{"compound": "gas-phase ion-pair formation e⁻ + SiCl2(OiPr) → SiCl2⁻ + OiPr⁺ (rearranged) + e⁻", "method": "r²SCAN-D4//ωB97X-D3(BJ)", "remark": "not checked against measurements", "thermochemical threshold energy at 0 K [eV]": 7.56}
{"compound": "the gas-phase dissociative ionization e⁻ + cyclopentanone → C5H7O (SMILES O=C1[CH]CCC1) + H⁺ + 2 e⁻", "method": "ωB97M-V//ωB97X-D3(BJ)", "thermochemical threshold energy at 0 K [eV]": 17.31}
{"compound": "the gas-phase dissociative electron attachment e⁻ + WCp(CO)2 → W(CO)2⁻ + Cp", "method": "r²SCAN-D4//ωB97X-D3(BJ)", "remark": "not checked against measurements; a ground state's spin is unsure", "thermochemical threshold energy at 0 K [eV]": 2.98}
{"compound": "gas-phase dissociative electron attachment e⁻ + SiH2(NEt2)2 → SiH(NEt2)2 + H⁻", "method": "r²SCAN-D4//ωB97X-D3(BJ)", "remark": "not checked against measurements", "thermochemical threshold energy at 0 K [eV]": 3.03}
{"compound": "the gas-phase ion-pair formation e⁻ + GeH2(vinyl) → GeH2⁻ + C2H3⁺ + e⁻", "method": "CCSD(T)//ωB97X-D3(BJ)", "remark": "not checked against measurements", "thermochemical threshold energy at 0 K [eV]": 10.12}
{"compound": "gas-phase dissociative ionization e⁻ + AsH2(iPr) → AsH2⁺ + iPr + 2 e⁻", "method": "CCSD(T)//ωB97X-D3(BJ)", "remark": "not checked against measurements", "thermochemical threshold energy at 0 K [eV]": 11.81}
{"compound": "dissociative (e,2e) ionization of gas-phase RuF(OH) to OH⁺ and neutral RuF", "method": "ωB97M-V//ωB97X-D3(BJ)", "remark": "not checked against measurements", "thermochemical threshold energy at 0 K [eV]": 16.91}
{"compound": "gas-phase dissociative electron attachment e⁻ + EtPO3H2 → CH3CHP(O)(OH)2⁻ + H", "system": "parent molecule: ethylphosphonic acid", "method": "ωB97M-V//ωB97X-D3(BJ)", "remark": "not checked against measurements", "thermochemical threshold energy at 0 K [eV]": 2.64}
{"compound": "gas-phase ion-pair formation e⁻ + SiH2Et → SiH2⁻ + C2H5⁺ + e⁻", "method": "ωB97M-V//ωB97X-D3(BJ)", "remark": "not checked against measurements", "thermochemical threshold energy at 0 K [eV]": 9.49}
{"compound": "gas-phase dissociative electron attachment e⁻ + AlF3(NCMe) → AlF2(NCMe) + F⁻", "system": "NCMe: acetonitrile", "method": "ωB97M-V//ωB97X-D3(BJ)", "remark": "not checked against measurements", "thermochemical threshold energy at 0 K [eV]": 3.89}
{"compound": "gas-phase dissociative electron attachment e⁻ + InEt2 → InEt + C2H5⁻", "method": "r²SCAN-D4//ωB97X-D3(BJ)", "remark": "not checked against measurements", "thermochemical threshold energy at 0 K [eV]": 1.33}
{"compound": "gas-phase dissociative electron attachment e⁻ + AuMe2(PMe3) → AuMe(PMe3) + CH3⁻", "method": "B2GP-PLYP-D3(BJ)//ωB97X-D3(BJ)", "remark": "not checked against measurements", "thermochemical threshold energy at 0 K [eV]": 0.20}
{"compound": "the gas-phase dissociative electron attachment e⁻ + FeCpMe(CO) → FeCp(CO) + CH3⁻", "method": "PBE0-D3(BJ)//ωB97X-D3(BJ)", "remark": "not checked against measurements", "thermochemical threshold energy at 0 K [eV]": 1.80}
{"compound": "dissociative (e,2e) ionization of gas-phase Ru(CO)(PH3) to PH3⁺ and neutral Ru(CO)", "method": "PBE0-D3(BJ)//ωB97X-D3(BJ)", "remark": "not checked against measurements; a ground state's spin is unsure", "thermochemical threshold energy at 0 K [eV]": 11.07}
{"compound": "CHF2CFCF3⁺ formation from gas-phase CF3CF2CHF2 (e⁻ + CF3CF2CHF2 → CHF2CFCF3⁺ + F + 2e⁻)", "system": "parent molecule: 1,1,1,2,2,3,3-heptafluoropropane", "method": "B2GP-PLYP-D3(BJ)//ωB97X-D3(BJ)", "remark": "this method's mean absolute error is over its lab check's limit", "thermochemical threshold energy at 0 K [eV]": 14.64}
{"compound": "gas-phase dissociative electron attachment e⁻ + CF3CH=CF2 → CF2=CH⁻ + CF3", "system": "parent molecule: 1,1,3,3,3-pentafluoropropene", "method": "ωB97M-V//ωB97X-D3(BJ)", "remark": "not checked against measurements", "thermochemical threshold energy at 0 K [eV]": 2.89}
{"compound": "the gas-phase ion-pair formation e⁻ + AlCpH2 → AlH2⁺ + Cp⁻ + e⁻", "method": "r²SCAN-D4//ωB97X-D3(BJ)", "remark": "not checked against measurements", "thermochemical threshold energy at 0 K [eV]": 8.85}
{"compound": "gas-phase dissociative ionization e⁻ + FeCpH → FeCp + H⁺ + 2 e⁻", "method": "r²SCAN-D4//ωB97X-D3(BJ)", "remark": "not checked against measurements; a ground state's spin is unsure", "thermochemical threshold energy at 0 K [eV]": 16.69}
{"compound": "the gas-phase dissociative ionization e⁻ + AsH2Ph → AsHPh + H⁺ + 2 e⁻", "method": "B2GP-PLYP-D3(BJ)//ωB97X-D3(BJ)", "remark": "not checked against measurements", "thermochemical threshold energy at 0 K [eV]": 16.50}
{"compound": "the gas-phase dissociative electron attachment e⁻ + InBr3(OMe2) → InBr3⁻ + Me2O", "method": "PBE0-D3(BJ)//ωB97X-D3(BJ)", "remark": "not checked against measurements", "thermochemical threshold energy at 0 K [eV]": -1.56}
{"compound": "gas-phase ion-pair formation e⁻ + ZnH(tBu) → Zn(tBu)⁺ + H⁻ + e⁻", "method": "CCSD(T)//ωB97X-D3(BJ)", "remark": "not checked against measurements", "thermochemical threshold energy at 0 K [eV]": 9.10}
{"compound": "gas-phase dissociative ionization e⁻ + BH2(iPr) → BH(iPr)⁺ (rearranged) + H + 2 e⁻", "method": "CCSD(T)//ωB97X-D3(BJ)", "remark": "not checked against measurements", "thermochemical threshold energy at 0 K [eV]": 11.12}
{"compound": "breakup of a free Mo(NH2) molecule into atomic molybdenum and NH2⁻ on electron capture", "method": "r²SCAN-D4//ωB97X-D3(BJ)", "remark": "not checked against measurements; a structure keeps a stray imaginary mode", "thermochemical threshold energy at 0 K [eV]": 2.06}
{"compound": "gas-phase dissociative electron attachment e⁻ + AlMe(nPr) → AlMe + nPr⁻", "method": "ωB97M-V//ωB97X-D3(BJ)", "remark": "not checked against measurements", "thermochemical threshold energy at 0 K [eV]": 1.61}